DFT results

r2SCAN on r2SCAN+rVV10 geometries gives an F atom (bonded to Mo; F-Mo 1.85 Å; one of 3 alike) of intact adsorbed MoF6 on hydroxylated monoclinic HfO2(001) surface (7.6 bridging OH/nm²) (coverage 0.95 per nm²) (remark: at best metastable, as a reacted form is lower; less sure, as electrons probably drifted into a level that the hole pulls down) a q_Bader(F) with the core hole (hole charge included) of 0.06 e and an adsorbate's uptake of Bader electrons in response to core ionisation (overstates the charge transfer) of 0.35.
r²SCAN predicts that a pair made of fluorine on the carbon site and gallium on the silicon site in 4H-SiC (4H polytype, charge +2, on the Si site with 4 C at 1.89 to 1.90 Å and the C site with 4 Si at 1.89 Å, atom: F with 2 Si at 1.88 to 2.06 Å and 1 Ga at 2.36 Å, part of the defect) has a ground-state partial charge on fluorine from Bader analysis of -0.93 e.